Calculated properties

PBEsol run on α-cristobalite SiO2(101) with 4.9 single silanols per nm², band of the Si-O stretch of O bonded to Ru and Si (one mode per cell) at the reacting site before the step O-Ru(C5H5)* + HCOOH → O-Ru(O2CH)* + CpH (earlier: RuCp2 binds at O-H and loses Cp as CpH), 1.6 nm² cell (remark: not checked against measurements; rough, from few k-points) finished: infrared intensity (per cell, summed over both in-plane directions) = 38 km/mol
optB88-vdW//rev-vdW-DF2 run on CH3OH* → CH2OH* + H* on Ru(0001) precovered with 5.9 CH3/nm², 1.02 nm² cell (remark: the same calculation in rev-vdW-DF2 missed its lab check on clean surfaces' barriers; any barrier to entering the layer is left out) finished: energy of the transition state relative to the gas-phase reactant = 0.17 eV
LDA run on single-layer NbOCl2 with the NbOI2-type structure, at -2% strain along the metal-oxygen chain axis with the other axis held, relaxed from a polar start (remark: not checked against measurements; it has no polar well) finished: valence band maximum relative to the vacuum above = -6.145 eV, conduction band minimum relative to the vacuum above = -5.524 eV
transition-state theory with Eckart tunneling on PW6B95-D3(BJ)//ωB97X-D3(BJ) run on gas-phase abstraction MoCp2Cl2 + CH3 → MoCp2Cl + CH3Cl (remark: not checked against measurements) finished: log10 of the rate constant in cm³ molecule⁻¹ s⁻¹ (100 °C, high-pressure limit) = -18.0, log10 of the rate constant in cm³ molecule⁻¹ s⁻¹ (200 °C, high-pressure limit) = -17.1, log10 of the rate constant in cm³ molecule⁻¹ s⁻¹ (300 °C, high-pressure limit) = -16.4, log10 of the rate constant in cm³ molecule⁻¹ s⁻¹ (400 °C, high-pressure limit) = -16.0
r2SCAN run on CuAu-I ordered InGaAs2 (P-4m2), interstitial H next to interstitial H, In and Ga in alternate (001) planes (the real alloy is mostly random), charge 0, Cs symmetry, local vibrational mode: the 2nd highest of 4, mainly a rattling of the whole H2 molecule (remark: less sure, as it changed much with one k-point) finished: harmonic wavenumber = 623 cm-1, harmonic wavenumber (D in place of H at both of the defect's H) = 444 cm-1
r2SCAN run on molybdenum-doped Zn2SnO4 (P4122) with Mo substituting on 3.12% of Zn sites (7.7×10²⁰ cm⁻³), periodic array of neutral dopants, site beside 6 O, at the undoped r2SCAN lattice, no spin-orbit coupling (remark: the same calculation in HSE06 missed its lab check) finished: rise of the absorption edge (undoped host with as many electrons in rigid bands) = 0.963 eV, optical effective mass (undoped host with as many electrons in rigid bands) = 0.399 m_e, unscreened plasma energy (undoped host with as many electrons in rigid bands) = 1.63 eV
r2SCAN run on IrSi (Pnma, #62), vacancy-assisted Cu migration, on Si's site, paired with a vacancy of Si, axes b < a < c finished: Bader charge of Cu (in the lowest state) = 0.22 e, magnetic moment of Cu (in the lowest state) = 0 μB, relaxation volume (in the lowest state) = -3.1 Å³, shortest Cu-Ir distance (in the lowest state) = 2.55 Å, shortest Cu-Si distance (in the lowest state) = 2.55 Å
DD-RSH-CAM run on InN, In-site Rh (remark: this method missed its lab check) finished: highest stable charge = 2 e, lowest stable charge = 0.00 e
DD-r2SCAN run on wurtzite ZnO (P63mc), S on O's site, net spin 0 μB at charge +2 and 1 μB at charge +1 (remark: one charge is never the lowest (negative U); one vibration describes it poorly; such values missed their lab check) finished: effective phonon energy (charge +2, along the +2/+1 configuration coordinate) = 52 meV, effective phonon energy (charge +1, along the +2/+1 configuration coordinate) = 32 meV
DD-PBE0 on HSE06 geometries run on diamond cubic Si (Fd-3m), Ga on Si's site next to interstitial Mn, charge +1, spin 5/2, about C3v symmetry, nucleus: Mn with 1 Ga at 2.47 Å and 9 Si at 2.52 to 2.82 Å, part of the defect and with the most spin (remark: transition-metal guests' couplings missed their lab check; the orbital term is left out, and may be large) finished: isotropic ⁵⁵Mn hyperfine coupling a = -76.0 MHz, axial ⁵⁵Mn hyperfine coupling b (A∥ = a + 2b) = -1.64 MHz
PBEsol ΔSCF on HSE06 geometries run on fully strained Al0.25Ga0.75N epilayer on GaN(0001), N atom (bonded to 3 Ga at 1.87 to 2.02 Å and 1 Al at 1.91 Å; 3.2 Å from the defect's centre; 1.0 Å into the Al0.25Ga0.75N from the interface at the Ga face (0001) of GaN) at an N vacancy (charge +3; 1.0 Å into the Al0.25Ga0.75N from the interface at the Ga face (0001) of GaN) in a stack (remark: atoms' shifts narrowly missed their lab check; one small model of the interface; the alloy is an ordered stand-in; includes this model's interface dipole) finished: core-level N 1s binding-energy shift (relative to the mean line inside the GaN without the defect) = 1.13 eV, initial-state part of the N 1s shift (relative to the mean line inside the GaN without the defect) = 1.14 eV, final-state (screening) part of the N 1s shift (relative to the mean line inside the GaN without the defect) = -0.01 eV
rev-vdW-DF2 run on bare m-ZrO2(-111) surface, ordered monolayer of the phosphonic acid C12H11O3P (R-PO(OH)2 → RPO3H* + H*, R = biphenyl-4-yl, H* on a surface anion), 2.25 molecules per nm², 1 per cell (remark: not checked against measurements; protons moved, so the layer isn't quite the equation's product) finished: reaction energy per molecule (from the uncoated surface and the gas, negative if favourable) = -3.64 eV, reaction energy per area (from the uncoated surface and the gas, negative if favourable) = -8.2 eV/nm²
HISS + transition-state theory with r2SCAN prefactors run on amorphous indium gallium oxide (In:Ga = 1:2 in atomic ratio) with interstitial hydrogen, mean over samples (remark: a learned potential made the glass; the activation energy is too high, to judge by measurements) finished: log10 of the defect's diffusivity in cm²/s (charge +1, at 100 °C) = -20.1, log10 of the defect's diffusivity in cm²/s (charge +1, at 200 °C) = -16.1, log10 of the defect's diffusivity in cm²/s (charge +1, at 300 °C) = -13.5, log10 of the defect's diffusivity in cm²/s (charge +1, at 400 °C) = -11.7
PBEsol ΔSCF on r2SCAN geometries run on GaAs, As-site C adjacent to As-site Te, charge 0, atom: C with 4 Ga at 2.02 to 2.05 Å, part of the defect (remark: such values missed their lab check; one k-point can split like atoms by about 0.3 eV) finished: core-level C 1s binding-energy shift (relative to C on As's site at charge -1) = 0.26 eV
HISS run on regular C-C bond with added NH near the interface of SiO2 on the polar faces of 4H-SiC (model 4), 1.1 Å into the 4H-SiC from interface 1, the Si face, (0001), of 4H-SiC against SiO2 (remark: one site in one model; the defect moves or rebonds away from this site; a lower structure may be missing; its depth differs with its charge; not checked against measurements) finished: binding energy (positive if bound) relative to a free NH radical (charge +1 before and after) = 4.97 eV
r2SCAN run on amorphous multicomponent oxide with In, Ga and Zn cations in a mole ratio of 1:2:1, Ga atom (bonded to 5 O; 2.35 Å from the defect) at interstitial H (charge +1; as a hydroxyl; nearest metals Ga at 2.3 Å, Ga at 2.4 Å, In at 2.8 Å, Ga at 2.9 Å and In at 3.0 Å) (remark: not checked against measurements; a learned potential made the glass; includes a lasting rearrangement of the glass; without the cell's charged background, about 0.2 eV higher per unit of positive charge; with the core hole its sign may differ) finished: initial-state Ga 1s binding-energy shift (relative to its element's mean in the defect-free film) = 0.15 eV, initial-state Ga 1s binding-energy shift (relative to the same atom without the defect) = 0.22 eV
r2SCAN+rVV10 run on β-Si3N4(0001) with 6.0 NH2 and 6.0 NH per nm², band of the scissor of NH2 bonded to Hf and Si (mixed with the scissor of NH2 bonded to Hf; 3 modes per cell) at the reacting site before the step N-HfCl(NH2)2* + NH3 → N-Hf(NH2)3* + HCl (earlier: HfCl4 binds at N-H and loses Cl as HCl, then NH3 replaces the grafted group's Cl with NH2, releasing HCl (twice)), 1.5 nm² cell (remark: not checked against measurements) finished: infrared intensity (per cell, field normal to the surface) = 20 km/mol
HISS + one-dimensional multiphonon theory with HSE06 coupling run on ZnTe, Te vacancy, net spin 0 μB at charge +2 and 1 μB at charge +1 (remark: one charge is never the lowest (negative U); one vibration describes it poorly; from an extrapolated curve; such values missed their lab check badly, and real capture can be far faster) finished: direct multiphonon capture cross-section at 300 K (hole capture at charge +1) = 4.9e-19 cm²
r2SCAN+rVV10 on rescaled PBEsol geometries run on RuAl (Pm-3m, #221), atomic chlorine adsorbed on the (110) surface, unreconstructed, with the step along [1-11], on the vicinal (5 4 -1) surface with terraces 10.9 Å wide, one Cl per 10.3 Å of step (remark: this method missed its lab check; run without spin, though a magnetic state may lie lower) finished: binding energy to the step (from its best terrace site to its best step site, positive if it gathers at steps) = 0.30 eV, change in the step energy per length (on moving the Cl from the terrace to the step) = -29 meV/Å, log10 of the ratio of its best step site's occupancy to its best terrace site's (dilute Boltzmann estimate at 25 °C) = 5.0, log10 of the ratio of its best step site's occupancy to its best terrace site's (dilute Boltzmann estimate at 200 °C) = 3.2, log10 of the ratio of its best step site's occupancy to its best terrace site's (dilute Boltzmann estimate at 400 °C) = 2.2
rev-vdW-DF2 run on CH3OH* dissociation into CH3O* + H* on the Rh(111) surface at an acac coverage of 1.3 nm⁻², 1.57 nm² cell, acac: acetylacetonate (remark: this method missed its lab check on clean surfaces' barriers) finished: activation barrier from the adsorbed reactant = 0.92 eV, reverse activation barrier from the separately adsorbed products = 0.95 eV
transition-state theory on rev-vdW-DF2//r2SCAN+rVV10 run on hydroxylated rutile SnO2(110) with 4.7 terminal and 4.7 bridging OH groups per nm², reaction OH* + N2H4 → NHNH2* + H2O (surface group's replacement), 1.29 nm² cell (remark: not checked against measurements; a spin crossing wasn't calculated; charge probably enters the slab's conduction band, so it's sensitive to the k-mesh and method; sensitive to the slab's thickness) finished: log10 of the rate constant of crossing the barrier in s⁻¹ (from the adsorbed state, 300 °C) = 7.4, log10 of the rate constant of crossing the barrier in s⁻¹ (from the adsorbed state, 400 °C) = 8.3
TASK on r2SCAN+rVV10 geometries run on short-circuited Mo(110)/Pca2_1-HfO2(001)/Mo(110) heterostructure, 8 cation planes thick, bcc Mo strained to fit the film, abrupt single-domain model, polarization counted from cubic fluorite, with 1/2 O added for each outermost cation at its top interface (remark: not checked against measurements; such voltages were far off in lab checks, mostly with the wrong sign) finished: built-in voltage (top electron barrier minus bottom, at zero displacement field) = -0.41 V
rev-vdW-DF2 run on hydroxylated monoclinic HfO2(-111), with 2.3 terminal OH and 2.3 bridging OH per nm², band of the Mo-O stretch of O bonded to three Hf and Mo (mixed with the symmetric Mo-F stretch of F bonded to Hf and Mo; one mode per cell) at the reacting site after the step O-H* + MoF6 → O-MoF5* + HF, 1.3 nm² cell (remark: such values missed their lab check in r2SCAN+rVV10; other bonds also changed, which the equation doesn't show; the product may have lower forms) finished: harmonic wavenumber = 533 cm-1
optB88-vdW//rev-vdW-DF2 run on the reaction ScCp2Cl* → ScCpCl* + (Cp)* on Al/Sc-terminated Al3Sc(111) precovered with 2.5 (Cp) per nm², 2.03 nm² cell (remark: the same calculation in rev-vdW-DF2 missed its lab check on clean surfaces' barriers; an adsorbed state may be short-lived; the path may rise further; a lower path may have been missed; only an estimate, as no saddle converged; DFT didn't follow the whole path) finished: activation barrier from the adsorbed reactant = 1.31 eV
r2SCAN run on amorphous multicomponent oxide with In, Ga and Zn cations in a mole ratio of 1:4:1, O atom (bonded to 1 In and 2 Ga; 2.71 Å from the defect) at an O vacancy holding one H (charge +1; as H on metal; the missing O was bonded to 1 In and 2 Ga; nearest metals Ga at 2.1 Å, In at 2.5 Å, Ga at 2.6 Å, Ga at 3.2 Å and Ga at 3.4 Å) (remark: such values missed their lab check; a learned potential made the glass) finished: quadrupole coupling C_Q of ¹⁷O = -4.57 MHz, field-gradient asymmetry η = 0.68
transition-state theory with Eckart tunneling on ωB97M-V//ωB97X-D3(BJ) run on gas-phase ligand-exchange reaction WOCl4 + GeH4 → WH(O)Cl3 + GeH3Cl (remark: not checked against measurements; part of the path wasn't followed, so the barrier may be higher) finished: log10 of the rate constant in cm³ molecule⁻¹ s⁻¹ (100 °C, high-pressure limit) = -26.5, log10 of the rate constant in cm³ molecule⁻¹ s⁻¹ (200 °C, high-pressure limit) = -23.7, log10 of the rate constant in cm³ molecule⁻¹ s⁻¹ (300 °C, high-pressure limit) = -21.8, log10 of the rate constant in cm³ molecule⁻¹ s⁻¹ (400 °C, high-pressure limit) = -20.5
LAK on r2SCAN geometries run on amorphous multicomponent oxide with In, Ga and Zn cations in a mole ratio of 5:1:6, Zn atom (neighbours O at 1.93, 1.95 and 1.96 Å; H at 1.73 Å; nearest metal Zn at 3.00 Å; 1.73 Å from the defect) at an O vacancy holding one H (charge -1; as H on metal; the missing O was bonded to 2 In and 2 Zn; nearest metals Zn at 2.0 Å, In at 2.0 Å, Zn at 2.2 Å, In at 2.4 Å and Zn at 3.1 Å) (remark: such values missed their lab check; a learned potential made the glass; it may ionize in a larger cell; metals trap two of the electrons, and in HSE06 such forms are almost never as stable as charge +1) finished: quadrupole coupling C_Q of ⁶⁷Zn = 19.9 MHz, field-gradient asymmetry η = 0.09
harmonic transition-state theory on optB88-vdW//rev-vdW-DF2 run on elementary step Co(cyclo[C(CHCH3)CHCHCHCH])(ads) → Co(ads) + cyclo[C(CHCH3)CHCHCHCH](ads) on the Co(0001) surface (remark: the same calculation in rev-vdW-DF2 missed its lab check on barriers; an adsorbate's ring lies on the surface, and has nearly left its metal) finished: log10 of the forward rate constant in s⁻¹ (200 °C) = 10.4, log10 of the forward rate constant in s⁻¹ (300 °C) = 10.8, log10 of the forward rate constant in s⁻¹ (400 °C) = 11.0
r2SCAN-D4/SMD//B3LYP-D4 run on aqueous AlF2(H2O)-NHAl(OH)2(H2O) + HF2⁻ reaction (Al–N cleavage, AlN cluster model), 3 further explicit waters, etchant at 1 mol/L, a path on which the metal first binds the new group (remark: this method missed its lab check; includes the metal's uptake of water; the metal may hold too few waters; forms with a further bridge, which can be much lower, were left out) finished: Gibbs energy of the product complex relative to the separated reactants (25 °C) = -107.1 kJ/mol
B3LYP-D4/C-PCM run on the first transition state in the aqueous cleavage of the Si-N bond of Si(NH2)2(OH)-NHSiH3 (a cluster model of silicon nitride) by HF2⁻, 2 further explicit waters, etchant at 1 mol/L, associative path; at this point: Si-F forms finished: Si-N distance (bond to the leaving group) = 1.705 Å, magnitude of the imaginary frequency = 139 cm-1, Si-F distance (forming bond) = 2.264 Å, angle between the forming bond and the bond to the leaving group = 77 degrees
harmonic transition-state theory on rev-vdW-DF2 run on bond scission in SiBr2N(CH3)2* yielding SiBrN(CH3)2* + Br* on Si-terminated HfSi(210) (axes chosen so that b < c < a) (remark: this method missed its lab check on barriers; no saddle was found on the path) finished: log10 of the backward rate constant in s⁻¹ (300 °C, per site at unit coverages) = 5.3
r2SCAN+rVV10 run on Cl/Ge(100), coverage 9.4 Cl nm⁻², adsorbed on the clean p(2×2) buckled-dimer reconstruction, reaction 1/2 Cl2(g) → Cl(surface), 1.28 nm² cell (remark: this method missed its lab check on metals; a rebuilt layer, which a real surface needn't reach) finished: mean reaction energy (from zero up to this coverage) = -1.92 eV, mean reaction energy (from 7.8 per nm² up to this coverage) = -1.60 eV